Computed values

| Compound | Symmetry | System | Method | Remark | Energy of formation [eV] |
|---|---|---|---|---|---|
| monoclinic KCu3Se2 | C2/m, No. 12 | neutral V_Se defect (6-fold site), 36-atom cell, from the pure elements | LDA | doubtful: it includes the strain energy of another functional's geometry | 2.35 |
| monoclinic Cs4Fe2O5 | C2/c, No. 15 | neutral V_O defect (site 2 of 3), 44-atom cell, from the pure elements | PBEsol | not the ground state | 3.15 |
| trigonal Ba2MgF6 | P-3m1, No. 164 | neutral Li_i defect, 27-atom cell, from the pure elements | r²SCAN | - | 1.98 |
| monoclinic Sr2MgPoO6 | C2/m, No. 12 | neutral V_Sr defect, 30-atom cell, from the pure elements | r2SCAN+D3(BJ)-ATM | - | 10.46 |